Computed values

L12-ordered Fe₃Pt; PBEsol+SOC; DOS near EF (about ±0.4 eV): 1.242 states/eV per atom; largest local magnetic moment (spin contribution): 2.561 Bohr magnetons; magnitude of the largest atomic orbital magnetic moment: 0.081 Bohr magnetons [expt.: ordered moment 2.7 μB (Cu3Au type, for Fe, 4.2 K, atomically ordered)]
Sc6PAs5 (space group C2/m); DFT-r2SCAN; unit-cell edge length a: 6.674 Å; unit-cell parameter b: 11.56 Å; c: 6.672 Å; ρ_calc: 4.621 g/cm^3; average distance from each atom to its closest neighbor: 2.704 Å; conventional unit cell angle β: 109.5 °
orthorhombic Cr₂Pd₂AgAu₃ (space group Fmmm); SevenNet-l3i5 (machine-learned potential); E_f: 0.03 eV atom⁻¹
Sn2Si6C7Ge (space group R3m), neutral Ge interstitial, 48-atom cell; DFT-r2SCAN; largest displacement of a host atom: 1.953 Å
CoPt₂Cu, (110) slab, about 8 Å thick, with Ir for the outermost Co; DFT-HSE06; magnetic moment: 0.58 μ_B/atom
triclinic CdGeAsP (space group P1); optB88-vdW (remark: doubtful: it includes the strain energy of another functional's geometry); energy relative to the composition-weighted average of CdGeP₂ and CdGeAs₂ in their Cm forms: 3.361 meV atom⁻¹
BaMg2PtAu (space group I4mm); HISS; DOS near EF (about ±0.4 eV): 0.342 states/eV per atom
cubic V₂MoMn(110) surface (space group Fm-3m), 4.2 Å film; optB86b-vdW (remark: doubtful: it includes the strain energy of another functional's geometry); surface energy per unit area: 3.08 J m-2
HfTi4C2N3 (space group C2/m); HISS; DOS near EF (about ±0.4 eV): 0.244 states/eV per atom
monoclinic CdAl₄SbAsP₂Se (space group Pm); r2SCAN+D3(BJ) (remark: doubtful: it includes the strain energy of another functional's geometry); E_f: -0.57 eV atom⁻¹
NbMoSn4 (space group I4/mcm), Al substituting for Sn, 12.5% Al; DFT-r2SCAN; unit-cell edge length a: 6.806 Å; c: 11.12 Å; average bond length at the dopant site (13 nearest neighbors): 3.191 Å; volumetric strain based on volume per atom: -1.748 %
cubic K₃CoN₆O₁₂ (space group Fm-3), neutral interstitial H (Hᵢ), 44-atom cell; DFT (LDA); total spin moment ms of the cell: 1 Bohr magnetons; largest local magnetic moment (spin contribution): 0.432 Bohr magnetons
Sc2Ru3In (space group Cmmm); DFT-PBEsol; lowest ω_opt(Γ) (< 0 if imaginary): 84.92 cm^-1
Ta2Mn7FeCd2 (space group Pm); MACE-MPA-0 (machine-learned potential); E_f: 0.05 eV atom⁻¹
tetragonal Pd₂NiAu(110) surface (space group P4/mmm), 5.9 Å film; DFT-r2SCAN; DOS near EF (about ±0.2 eV): 0.553 states/eV per atom; spin polarisation in the vicinity of the Fermi level: -58.50 %; largest local magnetic moment (spin contribution): 1.314 Bohr magnetons
orthorhombic SrAg₂GeS₄(010) surface (space group Pmn2₁), 13.0 Å film; DFT-r2SCAN; surface energy per unit area: 0.23 J m-2
triclinic Na₂B₂Se₇ (space group P-1), neutral Se-site vacancy (VSe) (site 2 of 4), 44-atom cell; DFT-HSE06; calculated largest eigenvalue gap in the neighborhood of the Fermi level: 2.354 eV; calculated energy separation between the highest filled and lowest empty states: 2.354 eV
monoclinic MgSc₂TaN₄ (space group P2/m), neutral Sc-site vacancy (VSc) (site 2 of 2), 32-atom cell, from the pure elements; DFT-r2SCAN; formation enthalpy: 5.22 eV
Mg3Y3Zn2Al (space group P31m), neutral Zn vacancy, 27-atom cell, from the pure elements; r2SCAN+SOC (remark: doubtful: it includes the strain energy of another functional's geometry); formation enthalpy: 1.76 eV
monoclinic Pd₅Zn₆ (space group C2/m), Pt substitutional on Pd (PtPd) (site 3 of 3), 1 in 15; DFT-r2SCAN; unit-cell edge length a: 7.224 Å; unit-cell parameter b: 12.90 Å; c: 4.320 Å; average bond length at the dopant site (14 nearest neighbors): 2.790 Å; volumetric strain based on volume per atom: 0.117 %
Fr2LaAgBr6 (space group Fm-3m), Se substituting for Br, 1 in 18; DFT-r2SCAN; unit-cell edge length a: 11.50 Å; average bond length at the dopant site (2 nearest neighbors): 2.693 Å; volumetric strain based on volume per atom: -1.216 %
monoclinic K₂MgZrSe₄ (space group P2/m); DFT-r2SCAN; ρ_calc: 4.027 g/cm^3; average distance from each atom to its closest neighbor: 2.849 Å; unit-cell edge length a: 6.959 Å; unit-cell parameter b: 4.003 Å; c: 7.898 Å; conventional unit cell angle β: 107.2 °
orthorhombic BaCa₂Zn₁₁ (space group Immm); DFT-HSE06; mean atomic volume: 19.8 Å³ per atom
H4NF (space group P-43m); vdW-DF3-opt2; isotropic shear modulus μ (Hill approximation): 24.95 GPa; aggregate Young's modulus Y (VRH): 64.63 GPa; C11: 91.32 GPa; C12: 33.31 GPa; C44: 22.55 GPa; polycrystalline Poisson's ratio ν (Hill average): 0.295